Within RPBE//rev-vdW-DF2, the reaction Ru(CH2CHCH2)2(cod)* → Ru(CH2CHCH2)(cod)* + CH2CHCH2* on Ru(0001) precovered with 1.9 CH2CHCH2 per nm² (1.59 nm² cell, cod: 1,5-cyclooctadiene) (remark: the path may rise further; a lower path may have been missed; only an estimate, as no saddle converged; the reactant is unbound in this method, so this means little) is found to have a barrier height from the adsorbed reactant to the transition state of 0.75 eV. the reaction SiH3CH3* → CH3* + SiH3* on Si-terminated IrSi(011) (axes b < a < c) precovered with 8.9 CH3 per nm² (surface cell area 1.57 nm²) was studied in harmonic transition-state theory on r2SCAN+rVV10//rev-vdW-DF2 (remark: the same calculation in rev-vdW-DF2 missed its lab check on clean surfaces' barriers; the layer has a lower arrangement that the search missed; the barrier may be too high, as the path starts above the reactants' lowest state; counts from the reactant's rearranged layer; the top may be too high, as its layer is in a higher form than the reactant's; the barrier may be too low, as DFT didn't follow the whole path), where its log10 of the reverse reaction rate per site in s⁻¹ at unit coverages and 300 °C equals -9.7 and its log10 of the probability of reaction per impinging gas molecule at 300 °C, provided the layer does not block it equals -25.5. Within hybrid DFT (HSE06), a nearest-neighbor Mg_Ga–Si_Ga pair in Ga1 P1 (most favourable atomic arrangement for each defect charge) (remark: not checked against measurements) is found to have a formation energy change ΔE_form of the defect in charge state 0 for a -1.5% hydrostatic change in cell volume of 21 meV, a formation energy change ΔE_form of the defect in charge state 0 for a +1.5% hydrostatic change in cell volume of -22 meV, a strain-induced change in formation energy of the defect in charge state 0, most favourable orientation, (001) biaxial strain of -2% of 14 meV, a strain-induced change in formation energy of the defect in charge state 0, most favourable orientation, (001) biaxial strain of +2% of -59 meV, a change in defect formation energy at -1% strain under uniaxial stress along [110] for charge state 0, most favorable orientation of 3 meV and a change in defect formation energy at +1% strain under uniaxial stress along [110] for charge state 0, most favorable orientation of -16 meV. an isolated pair of neutral Os and Ir atoms (lowest electronic state found, the interaction energy over the bare nuclei's repulsion) was studied in scalar-relativistic r2SCAN (remark: not checked against measurements), where its Coulomb screening factor for atoms 1 Å apart equals 0.00355. Within r2SCAN molecular dynamics, the recoil ejection of AlF from the surface of fluorinated α-Al2O3(0001), with 15.3 bridging F per nm², then modified (O replaced by 2 F: 2.9 per nm²) (whole AlF group kicked along the outward surface normal, 5 Al–F bonds to the surface, group's Al atom 1.35 Å below the topmost atom, 1.37 nm² cell, 0 K) (remark: not checked against measurements; may be off, as the trajectory didn't conserve energy well) is found to have an estimated outward kinetic energy E_k retained by AlF3 after ejection by a recoil of 6.767 eV of 0.07 eV. Within HISS, an O vacancy near the interface of amorphous Al2O3 on monolayer MoS2 (site in the amorphous Al2O3 film, 1.5 Å off interface 1, CN = 3 (Al)) (remark: one site in one model; includes a wider rearrangement of the stack; not converged with the cell's size; a charge may be bound only by the small cell; a lower structure may be missing; the same calculation in HSE06 missed its lab check) is found to have an effective U for charge state +1 of -1.28 eV. Within RPBE//rev-vdW-DF2, the step in which adsorbed CCHCH2CHCCHCHC and adsorbed O react to give adsorbed CCHCHCHCCHCHC and adsorbed OH on Pt(111) (remark: not checked against measurements) is found to have a ΔE_rxn (species adsorbed separately) of 0.20 eV. A surface Ta atom (bonded to 5 N, and to C of the adsorbate; 0.5 Å below the adsorbate-free surface's top heavy atom; one of 4 alike) beside intact adsorbed MgCp2 on clean, distorted cubic TaN(100) surface (surface coverage 0.65 nm⁻²) was studied in RPBE ΔSCF on r2SCAN+rVV10 geometries (remark: its lab check passed, but had no case like this; the thin slab distorts; the surface is metastable, as it has a lower form; partly dissociated, with a bond stretched by over 18%; the slab is probably too thin, so it may be 0.4 eV off), where its Ta 4f7/2 binding energy shift relative to the substrate peak equals -0.33 eV. Within r2SCAN on r2SCAN+rVV10 geometries, a C atom (bonded to 2 F and 2 C; one of 4 alike) of intact adsorbed octafluorocyclobutane on bare, unpassivated (001) surface of the C54 polymorph of TiSi2 (surface coverage 0.64 nm⁻²) (remark: the thin slab distorts; the surface is metastable, as it has a lower form; at best metastable, as a reacted form is lower) is found to have a Bader effective charge of carbon in the ground state of 1.32 e, a final-state Bader charge of C, including the core-hole charge of 0.29 e, an adsorbate's uptake of Bader electrons in response to core ionisation (overstates the charge transfer) of 0.87 and a range (max − min) of C 1s shifts over like atoms in the initial-state approximation of 0.25 eV. Within DFT (r2SCAN), an unsupported (101) film with a thickness of 1.19 nm, made of Mo1 Si2 (I4/mmm) (12-atomic-layer slab, both surfaces Si-terminated, unrelaxed spacing of 0.99 Å to the subsurface Mo layer, ordered O adlayer (7.4 atoms/nm²) on the top surface, T = 300 K, transport along [1-1-1]) (remark: not checked against measurements) is found to have a ballistic-limit G/W of 5.39 G₀/nm, an area-normalized ballistic conductance of 0.352 ×10¹⁵ S/m², a conductance per unit cross section relative to bulk in the ballistic limit of 2.61, a σ/σ_bulk (same constant τ) of 1.01 and a G_bal/G_bal,clean along the same crystal direction of 0.865. Within LC-ωPBE-D3(BJ)/SMD//B3LYP-D4, Si-C bond breaking by HF in the water-solvated Si(OH)3-CH3 cluster model of a low-permittivity organosilicate (6 further explicit waters, etchant at 1 mol/L, a second alternative to the lowest path found, dissociative path) (remark: this method missed its lab check; rough, as a constrained structure stands in for a saddle) is found to have an effective activation Gibbs energy at 25 °C (maximum rise above the lowest preceding minimum, reactants included) of 180.5 kJ mol⁻¹. Within optB88-vdW//rev-vdW-DF2, the reaction WH2Cp2(g) + 10 H2O(g) → W(s) + 10 CO(g) + 16 H2(g) (remark: this method missed its lab check, putting depositions too far uphill) is found to have an electronic energy change of the reaction, ΔE of 14.17 eV, a Gibbs free energy change at 200 °C for gaseous reactants and products each at 1 bar of 1.41 eV, a Gibbs free energy change at 300 °C for gaseous reactants and products each at 1 bar of -0.57 eV and a Gibbs free energy change at 400 °C for gaseous reactants and products each at 1 bar of -2.58 eV. The open step along [11-2] on the Ti-ended (111) surface of TiN (Fm-3m) (unreconstructed, one layer high, from the vicinal (375) surface with terraces 7.4 Å wide, second lowest-energy edge termination in PBEsol at midway chemical potentials, whose least coordinated atom is Ti with 2 neighbours, stoichiometric, for the N atom with 5 neighbours within 2.53 Å) was studied in DFT (PBEsol), where its z − z_bulk (z along the outward normal of the vicinal surface) equals 0.06 Å and its average relative bond-length change Δd/d_bulk equals -2.1 %. An H atom (neighbours Zn at 1.76 Å (which has 3 O), Zn at 1.80 Å (3 O), Zn at 1.91 Å (3 O); nearest O at 2.77 and 2.84 Å) at an O vacancy holding two H (charge +2; as one H on metal and a hydroxyl; the missing O was bonded to 4 Zn; nearest metals Zn at 1.9 Å, Zn at 1.9 Å, Zn at 2.1 Å, Zn at 3.2 Å and Zn at 3.4 Å) in indium zinc oxide (amorphous, 1 In per 3 Zn) was studied in DFT (r2SCAN) (remark: such values missed their lab check, which had only other elements; a learned potential made the glass), where its quadrupolar coupling C_Q(²H) equals -0.037 MHz and its EFG asymmetry parameter η equals 0.56. Within PBE0-D3(BJ)//ωB97X-D3(BJ), the abstraction reaction GeH4 + O → GeH3 + OH in the gas phase is found to have a Δ_rH(298 K) of -78.1 kJ mol⁻¹. the reactant complex of the gas-phase abstraction Ir(acac)3 + CH3 → Ir(CH3C(O)CHC(CH2)O)(acac)2 + CH4 (doublet; acac: acetylacetonate) was studied in PBE0-D3(BJ)//ωB97X-D3(BJ) (remark: not checked against measurements), where its H − H(separated reactants) at 298 K equals -8.8 kJ mol⁻¹. Within r2SCAN+rVV10, a polar o-phase (Pca21) Hf0.5Zr0.5O2 (101) film with 8 layers of metal ions and vacuum on both sides (c-axis polarization, plane-by-plane Hf/Zr alternation, top and bottom each with 3 × (2 F in place of one O) per 37 Å² cell) (remark: not checked against measurements; includes the effect of the field from its faces' net charge; the bare film is only metastable; it may have no barrier to the lower form; only metastable) is found to have a ΔE per O → 2 F exchange vs. the bare slab (HF in, H2O out, negative if favorable) of -2.338 eV. Within HSE06 + one-dimensional multiphonon theory, a nearest-neighbor Hf_Ga–Va_Ga pair in β-Ga2O3 (Ga sites: CN = 4 to O, d_avg = 1.84 Å, and CN = 4 to O, d_avg = 1.84 Å, M = 1 μB (q = -1), 0 μB (q = -2), metastable at q = -2) (remark: it has rearranged away from the named sites; one charge is never the lowest (negative U); the carrier changes its orbital on the way; such values missed their lab check badly, and real capture can be far faster) is found to have a direct multiphonon-emission cross section for conduction-band electron capture at room temperature, q = -1 of 4.7e-19 cm², a direct multiphonon-emission cross section for conduction-band electron capture at 150 K, q = -1 of 7.3e-20 cm², a direct multiphonon-emission cross section for conduction-band electron capture at 450 K, q = -1 of 1.3e-18 cm², a nonradiative electron capture coefficient at room temperature, direct multiphonon emission, for a center initially in charge state -1 of 1e-11 cm³/s and an activation energy of the electron capture cross-section near 300 K, charge state -1 of 0.07 eV. Within r2SCAN+rVV10//rev-vdW-DF2, the reaction Al(CH3CH(CH2)CH3)(Me-amd)* → Al(CH3CH(CH2)CH3)* + Me-amd* on Al-terminated Ni2Al3(10-11) (Me-amd: N,N'-dimethylacetamidinate) (remark: the same calculation in rev-vdW-DF2 missed its lab check; DFT didn't follow the whole path) is found to have a barrier height from the adsorbed reactant to the transition state of 0.93 eV. An O atom (bonded to 2 In and 1 Zn at 1.90 to 2.22 Å) in indium zinc oxide (amorphous, 5 In per 1 Zn) (melt-quench model no. 6, without defects) was studied in HSE06 on r2SCAN geometries (remark: such values missed their lab check; a learned potential made the glass), where its ¹⁷O quadrupolar coupling constant C_Q equals 4.80 MHz. Within rev-vdW-DF2, the reaction SiH4* → SiH3* + H* on Si-terminated MnP-type RhSi(011) (axes b < a < c) precovered with 4.4 PF3 per nm² (surface cell area 1.58 nm²) (remark: not checked against measurements; an adsorbed state may be short-lived; it may split as it lands) is found to have a ΔE_rxn (species adsorbed separately) of -0.44 eV. An O atom (bonded to 3 In; 3.52 Å from the defect) at an O vacancy with one H 3.1 Å away (charge -1; as H on metal; the missing O was bonded to 4 In; the metals nearest to the vacant site are In at 1.7 Å, In at 1.9 Å, In at 2.2 Å, In at 3.1 Å and In at 3.7 Å) in amorphous mixed oxide of indium, gallium and zinc in the atomic proportions 10:1:1 was studied in HSE06 on r2SCAN geometries (remark: such values missed their lab check; a learned potential made the glass; it may ionize in a larger cell; metals trap two of the electrons, and in HSE06 such forms are almost never as stable as charge +1), where its ¹⁷O quadrupolar coupling constant C_Q equals 4.83 MHz. An ordered monolayer of the amine C12H27N (R-NH2 → RNH2*, R = dodecyl) on (111) face of bare aluminum (1-molecule cell, 4.84 molecules/nm²) was studied in rev-vdW-DF2 (remark: not checked against measurements; a thicker slab binds a little more weakly), where its reaction energy per molecule relative to the uncoated surface and gas-phase molecules (negative = favorable) equals -1.53 eV and its grafting energy per unit area from the vapour onto the ungrafted surface (negative = favourable) equals -7.4 eV/nm². Within DFT (r2SCAN), a Ti atom (bonded to 1 O at 2.04 Å, 1 C at 2.07 Å and 4 N at 2.08 to 2.26 Å; bonded to the added C; in the electrode's outer plane) at C on N's site (in the electrode's outer plane) in a stack of TiN(001)/HfO2(010)/TiN(001) heterostructure with HfO2 in the monoclinic phase (remark: one small model of the interface; the stack has a lower, rebuilt form) is found to have a Bader atomic charge Q_B(Ti) in the electronic ground state of 1.94 e. Within DFT (r2SCAN), an In atom (bonded to 6 O; 2.57 Å from the defect) at an O vacancy with one H 4.0 Å away (charge -1; as H on metal; the missing O was bonded to 2 In and 1 Ga; the metals nearest to the vacant site are Zn at 1.7 Å, In at 2.0 Å, In at 2.5 Å, Zn at 3.0 Å and Ga at 3.5 Å) in melt-quenched amorphous InGaZnO4 (quench rate 270 K/ps) (remark: not checked against measurements; a learned potential made the glass; it may ionize in a larger cell; metals trap two of the electrons, and in HSE06 such forms are almost never as stable as charge +1; without the cell's charged background, about 0.2 eV higher per unit of positive charge; with the core hole its sign may differ) is found to have an initial-state indium 1s core-electron binding energy minus its mean value in the film without defects of -0.07 eV and an initial-state In 1s core-level binding energy shift relative to the same atom in the defect-free structure of -0.20 eV. Within PBE0-D3(BJ) on r2SCAN+rVV10 geometries, the reaction In-O + H2S → In-SH + H-O of one molecule with one In-O bond in a-In2O3 (for one representative 2.15 Å In–O bond, attacked In coordinated by 6 O, leaving O by 3 In, at 90° and 119° to the breaking bond) (remark: the same calculation in r2SCAN+rVV10 missed its lab check on reaction energies; a learned potential made the glass; other bonds change too; the search is unsure in glasses with a metal; the molecule falls apart with no barrier) is found to have an energy of reaction from the separated gas molecule and glass, negative when energetically favored of 1.23 eV. Within PBE0-D3(BJ)//ωB97X-D3(BJ), the gas-phase ion-pair formation e⁻ + Se(NHMe)(NEtMe) → Se(NEtMe)⁻ + NHMe⁺ (rearranged) + e⁻ (remark: not checked against measurements) is found to have a thermochemical onset at 0 K of 6.66 eV. Within LAK on r2SCAN geometries, a Ga atom (bonded to 4 O; 3.49 Å from the defect) at interstitial H (charge -1; as a hydroxyl; nearest metals Ga at 2.3 Å, Zn at 2.5 Å, Ga at 2.7 Å, Zn at 2.8 Å and Ga at 2.9 Å) in amorphous Ga-Zn oxide (Ga:Zn = 2:1) (remark: such values missed their lab check; a learned potential made the glass; metals trap two of the electrons) is found to have a C_Q (e²qQ/h) of ⁷¹Ga of -14.4 MHz. A nearest-neighbor Ga_Al–Va_Al pair in Al1 N1 (charge -1, spin 1, about C1 symmetry, nucleus: Al with 4 N at 1.86 to 1.89 Å, 1.89 Å from the atom with the most spin) was studied in r2SCAN on HSE06 geometries (remark: the isotropic part lacks core polarization), where its isotropic hyperfine parameter a for ²⁷Al equals -12.8 MHz and its axial part b of the aluminum-27 hyperfine interaction (A∥ = A_iso + 2b) equals 0.55 MHz. polar orthorhombic (Pca21) HfO2 with uncompensated vacancies on 3.12% of the O sites ((001) film at +2% biaxial strain, Hf32O62 cell, uniform polarization reversal with oxygen crossing the cation planes, through Pbcm) was studied in DFT (PBEsol) (remark: not checked against measurements), where its ferroelectric switching barrier equals 140.2 meV per formula unit, its reaction energy of polarization switching, E_final − E_initial, without dopant rearrangement equals 0.0 meV per formula unit and its P_s = ΔP/2 along the c axis equals 68.1 μC cm⁻². The reaction SnBr* + 3 F* → Sn vacancy + SnF3Br(g) at a top Sn atom (originally bonded to 6 F) on (001) SnF4 (1.65 nm² surface cell) was studied in rev-vdW-DF2//r2SCAN+rVV10 (remark: not checked against measurements), where its energy required for desorption of the etch product equals 3.19 eV. W on Ga's site with added H near the interface of amorphous SiO2 on amorphous InGaZnO4 (model 2) (1.8 Å into the amorphous InGaZnO4 from interface 1) was studied in HISS (remark: one site in one model; one charge is only metastable; the glass itself may hold the carrier; the passivant doesn't stay bonded at the defect; includes a wider rearrangement of the stack; an unsure charge correction; not checked against measurements), where its E(+4/+3) − E_V, with E_V of amorphous InGaZnO4 equals 3.87 eV.